First-principles data

Sr2ZnAsN (P21/m, No. 11), C-for-N substitution (C(N)) by the study of a defect (r2SCAN+rVV10, along one configuration coordinate) -> defect Huang-Rhys factor S 10.9, width of the acceptor-related luminescence band at room temperature 0.335 eV
tetragonal lanthanum orthovanadate (I41/amd, No. 141), Si-for-vanadium substitution (Si(V)) by the study of a defect (r2SCAN, along one configuration coordinate) -> defect Huang-Rhys factor S 20.7, width of the acceptor-related luminescence band at room temperature 0.694 eV
Ag3AsSe4 (Pmn21), Pd on Ag's site by the study of a defect (r2SCAN+rVV10, along one configuration coordinate) -> defect Huang-Rhys factor S 5.6, width of the acceptor-related luminescence band at room temperature 0.18 eV
Cu2InAlTe4 (I-4), Ni on Cu's site by the study of a defect (r2SCAN+rVV10, along one configuration coordinate) -> defect Huang-Rhys factor S 7.6, width of the acceptor-related luminescence band at room temperature 0.20 eV
MgCd3Te4 (Amm2, No. 38), Sb-for-Te substitution (Sb(Te)) by the study of a defect (r2SCAN+rVV10, along one configuration coordinate) -> defect Huang-Rhys factor S 16.3, width of the acceptor-related luminescence band at room temperature 0.30 eV
orthorhombic yttrium(III) fluoride, O-for-F substitution (O(F)) by the study of a defect (r2SCAN, along one configuration coordinate) -> defect Huang-Rhys factor S 46.1, width of the acceptor-related luminescence band at room temperature 0.79 eV
β-indium(II) selenide, Cd-for-In substitution (Cd(In)) by the study of a defect (r2SCAN+rVV10, along one configuration coordinate) -> defect Huang-Rhys factor S 14.7, width of the acceptor-related luminescence band at room temperature 0.29 eV
In4GeS4 (Pa-3, No. 205), Cd-for-In substitution (Cd(In)) by the study of a defect (r2SCAN, along one configuration coordinate) -> defect Huang-Rhys factor S 15.3, width of the acceptor-related luminescence band at room temperature 0.33 eV
CuNbO3 (C2/m, No. 12), Ni-for-Cu substitution (Ni(Cu)) by the study of a defect (r2SCAN, along one configuration coordinate) -> defect Huang-Rhys factor S 7.9, width of the acceptor-related luminescence band at room temperature 0.37 eV
In3AlAs4 (P-43m, No. 215), Ge-for-As substitution (Ge(As)) by the study of a defect (r2SCAN+rVV10, along one configuration coordinate) -> defect Huang-Rhys factor S 7.4, width of the acceptor-related luminescence band at room temperature 0.22 eV
Mg3CdS4 (P-43m, No. 215), P-for-S substitution (P(S)) by the study of a defect (r2SCAN, along one configuration coordinate) -> defect Huang-Rhys factor S 16.8, width of the acceptor-related luminescence band at room temperature 0.43 eV
anticotunnite dilithium oxide, N-for-O substitution (N(O)) by the study of a defect (r2SCAN, along one configuration coordinate) -> defect Huang-Rhys factor S 15.7, width of the acceptor-related luminescence band at room temperature 0.761 eV